At the PBEsol level, Pt substituting for Sn in CoSn2 (I4/mcm) (1 in 16) shows a ΔE_sub of 0.30 eV.